How well do first-principles methods describe CdO (Fm-3m)?

Band gap. Calculations give 1.42 eV with mBJ, 0.90 eV with HSE06, 1.56 eV with PBE0, 0.08 eV with r2SCAN+rVV10, 0.00 eV with LDA, 0.17 eV with mBEEF, 0.00 eV with PBEsol+U, 0.88 eV with N12-SX, 1.17 eV with B3LYP, 0.11 eV with r2SCAN+D4, 0.00 eV with vdW-DF3-opt1, 0.00 eV with PBEsol, 0.29 eV with MGGAC and 0.00 eV with PBE. In the lab it is 2.5 eV (optical gap, direct) and 2.2 eV (optical gap).

Formation energy. Calculations give -1.028 eV/atom with BLYP, -1.067 eV/atom with revTPSS, -1.07 eV/atom with PBEsol, -1.225 eV/atom with PET-OMATPES (a learned potential that was trained on r2SCAN), at its own relaxed structure and not DFT's, -1.051 eV/atom with PBE0, -1.249 eV/atom with LDA, -1.232 eV/atom with SCAN, -1.015 eV/atom with PBE, -1.132 eV/atom with vdW-DF-cx, -1.26 eV/atom with RPA, on the r2SCAN structure, -1.2 eV/atom with rVV10, -1.103 eV/atom with B3LYP, -1.257 eV/atom with r2SCAN and -1.034 eV/atom with HSE06. Measurements give -258.2 kJ/mol, or -1.338 eV/atom (formation enthalpy, monteponite) and -254.6 kJ/mol, or -1.319 eV/atom (formation enthalpy, 298 K).